DFT results

formula, symmetry, case, method, remark, result, lab value
O interstitial in amorphous In-Ga-Zn-O (In:Ga:Zn = 2:3:1), -, "at a site where it rests at charge 0 as a peroxide ion, with O bonded to Ga at 1.95 Å, In at 2.11 Å, and O bonded to Ga at 2.09 Å, In at 2.17 Å, In at 2.27 Å", HSE, "a learned potential made the glass; not checked against measurements, and a related check on crystals missed; one site in one model", (0/-2) CTL above the VBM 1.56 eV, -
Al7BN8, Cm, "Zn on B's site, an ordered alloy", HSE, the host's gap may be too narrow; not checked against measurements, (0/-1) CTL above the VBM 0.56 eV; (0/-1) CTL below the CBM 4.50 eV, -
monoclinic hafnia, -, "H-H pair (Hᵢ–Hᵢ), net spin 1 μB at charge +1 and 0 μB at charge 0, in a metastable form at charge +1", r²SCAN, one charge is never the lowest (negative U); this method missed its lab check, (+1/0) CTL above the VBM 0.71 eV; (+1/0) CTL below the CBM 3.87 eV, -
Mo-substitutional Sn in freestanding ML 2H-MoS₂, -, -, rev-vdW-DF2, such values missed their lab check, (-1/-2) CTL above the VBM 1.79 eV; (-1/-2) CTL below the CBM -0.07 eV; (-1/-2) charge transition level relative to the vacuum level -4.37 eV, -
gallium(III) nitride, -, "H-H pair (Hᵢ–Hᵢ), in its lowest form at each charge", DD-r²SCAN, the pair may not be bound; not checked against measurements, (+2/0) CTL above the VBM 1.99 eV; pressure coefficient of ε(+2/0) − E_V -22 meV/GPa; rate of change with pressure of E_C − E_T for the (+2/0) level 60 meV/GPa, -
beta-gallium(III) oxide, -, "substitutional Fe on the Ga site (Fe_Ga), on the Ga site with 6 O neighbours at a mean 2.00 Å, net spin 5 μB at charge 0 and 4 μB at charge -1", DD-r²SCAN, this level is far from its measurements, (0/-1) CTL above the VBM 4.56 eV; (0/-1) CTL below the CBM 0.98 eV, "Ga2O3 (β, C2/m): defect level below the conduction band = 860 meV (for Fe, deep acceptor, temperature-dependent Hall effect)"
freestanding BiOCl monolayer with one Cl vacancy, -, -, r²SCAN+rVV10 with spin–orbit coupling, such values missed their lab check, (-1/-2) CTL above the VBM 3.30 eV; (-1/-2) CTL below the CBM -0.46 eV; (-1/-2) charge transition level relative to the vacuum level -4.43 eV; (+1/-1) CTL above the VBM 2.67 eV; (+1/-1) CTL below the CBM 0.17 eV; (+1/-1) charge transition level relative to the vacuum level -5.06 eV, -
Dy2O3, Ia-3, "Ge on Dy's site, on the 8a site with 6 O neighbours at a mean 2.28 Å", DD-RSH-CAM, the host's gap may be too wide; this method missed its lab check; 4f levels left out, (+1/-1) CTL above the VBM 4.90 eV; (+1/-1) CTL below the CBM 1.84 eV, -
gallium interstitial in methylated silica glass (SiCOH) with two methyls per three silicon atoms, -, mean over cells' lowest sites, HSE06 on r²SCAN geometries, not checked against measurements; the glass is a bond-switching model, (+2/+1) CTL above the VBM 0.22 eV; (+1/0) CTL above the VBM 5.05 eV, -
"P-doped Janus 2H-MoSSe monolayer, P on the Se sublattice, free-standing", -, -, HSE, such values missed their lab check, (0/-1) CTL above the VBM 0.64 eV; (0/-1) CTL below the CBM 1.46 eV; (0/-1) charge transition level relative to the vacuum level -5.43 eV, -
tantalum atom replacing molybdenum next to a missing tellurium atom in a free-standing 2H-MoTe₂ monolayer, -, -, dielectric-dependent range-separated hybrid r²SCAN, such values missed their lab check, (+1/0) CTL above the VBM 0.11 eV; (+1/0) CTL below the CBM 1.80 eV; (+1/0) charge transition level relative to the vacuum level -5.29 eV; (0/-1) CTL above the VBM 0.77 eV; (0/-1) CTL below the CBM 1.13 eV; (0/-1) charge transition level relative to the vacuum level -4.63 eV, -
ferroelectric LiNbO3, R3c, Mo on Li's site, r²SCAN with HSE06 band edges, less sure for a partly filled d or f shell; a charge may not be stable; the host's gap is unsure, (+3/+2) CTL above the VBM 3.21 eV; (+3/+2) CTL below the CBM 1.82 eV, -
magnesia, -, "O-site vacancy (V_O), in its lowest form at each charge", DD-r²SCAN, not checked against measurements, (+1/0) CTL above the VBM 5.02 eV; pressure coefficient of ε(+1/0) − E_V -2 meV/GPa; rate of change with pressure of E_C − E_T for the (+1/0) level 67 meV/GPa, -
4H-silicon carbide, P6₃mc, "substitutional Cl on the C site (Cl_C), on the hexagonal site of C, net spin 0 μB at charge +1 and 1 μB at charge 0", HISS, the spin is unsure; this method missed its lab check, (+1/0) CTL above the VBM 2.87 eV; (+1/0) CTL below the CBM 0.81 eV, -
zinc-blende InP, F-43m, "O on P's site next to a vacancy of In, in its lowest form at each charge", r²SCAN, -, (-1/-2) CTL above the VBM 0.46 eV; pressure coefficient of ε(-1/-2) − E_V -23 meV/GPa; rate of change with pressure of E_C − E_T for the (-1/-2) level 109 meV/GPa, -
alpha-quartz silicon dioxide, P3₂21, "substitutional Se on the O site (Se_O), net spin 1 μB at charge +1 and 0 μB at charge 0", DD-r²SCAN, -, (+1/0) CTL above the VBM 3.75 eV; (+1/0) CTL below the CBM 6.83 eV, -